Calculated properties

crystal, symmetry, case, functional, remark, result
Ti₄FeAu, P4/mmm, -, SevenNet-0 (machine-learned potential), -, shear modulus (Hill average) 29.45 GPa; Young's modulus (Hill average) 82.73 GPa; elastic constant C11 178.6 GPa; elastic constant C12 117.2 GPa; elastic constant C13 135.7 GPa; elastic constant C33 166.2 GPa
C₃H₁₂InN, R3m, 3 GPa, PBEsol+D3(BJ)+SOC, doubtful, hole mass (harmonic mean over directions) 1.090 m_e
C₆Cl₄S₄, P2₁/c, -, HSE06+D3(BJ), -, volume 19.9 Å³ per atom
YScInN₃, Imm2, +0.75% uniaxial deformation along [001], HSE06, -, theoretical band gap 2.25 eV